First-principles data

compound	system	method	remark	result
Ti(N(CH3)2)Cp adsorbed on Si-terminated C54-TiSi2(111)	-	rev-vdW-DF2	-	nearest surface Si distance from adsorbate Ti 2.59 Å; shortest bond from adsorbate Ti to surface Ti 3.02 Å; nearest surface Si distance from adsorbate N 1.90 Å; r(Ti–N) within the adsorbate 2.25 Å; r(C–N) within the adsorbate 1.48 Å; longest Ti-C bond length in the adsorbate 2.40 Å
Ti(cyclo[CCHCHCHCHCH]) adsorbed on Si-terminated TiSi(210) (axes b < c < a)	-	rev-vdW-DF2	-	nearest surface Si distance from adsorbate Ti 2.45 Å; shortest bond from adsorbate Ti to surface Ti 2.86 Å; nearest surface Si distance from adsorbate C 1.93 Å; nearest surface Ti distance from adsorbate C 2.31 Å; longest Ti-C bond length in the adsorbate 2.36 Å; largest C-C bond length inside the adsorbate 1.46 Å
TiF4 adsorbed on bare NiSi(010), in the setting Pnma, whose b is the shortest axis	coverage 0.89 per nm², intact	rev-vdW-DF2	may include a relaxation of the slab itself; partly dissociated, with a bond stretched by over 18%; the thin slab distorts; the surface is metastable, as it has a lower form	minimum Ti-Si distance between adsorbate Ti and surface Si 2.55 Å